DFT results

Within HSE06 ΔSCF on r²SCAN geometries, strontium substituting for hafnium neighboring an oxygen vacancy in ordered Hf0.5Zr0.5O2 (Pc) (polar orthorhombic phase, Hf and Zr in alternate (001) planes, charge 0, on the O site with 2 Hf at 2.04 to 2.13 Å and 1 Zr at 2.17 Å, atom: Sr with 7 O at 2.32 to 2.81 Å, part of the defect) (remark: such values missed their lab check, which had only other elements) is found to have a Sr 3d core-level shift with respect to Sr_Hf in the -2 charge state of 1.41 eV.
Si on Al's site next to Sr on La's site in rhombohedral LaAlO3 (R-3c) (charge 0, atom: Sr with 12 O at 2.58 to 2.86 Å and 2 Al at 3.26 Å, part of the defect) was studied in r²SCAN ΔSCF (remark: such values missed their lab check, which had only other elements), where its Sr 3d core-level shift with respect to Sr_La in the -1 charge state equals 0.09 eV, its initial-state component of the Sr 3d XPS chemical shift, referenced to strontium substituting for lanthanum in the -1 charge state equals 0.08 eV and its core-hole screening contribution to the Sr 3d binding-energy shift with respect to substitutional Sr_La with charge -1 equals 0.01 eV.
Gold substituting for titanium in tetragonal O3SrTi (I4/mcm) (charge -1, atom: Sr with 12 O at 2.59 to 3.16 Å, 3.4 Å from the defect) was studied in PBEsol ΔSCF on r²SCAN geometries (remark: such values missed their lab check, which had only other elements), where its Sr 3d core-electron binding energy shift (ΔCEBE) relative to the pristine lattice equals 0.09 eV.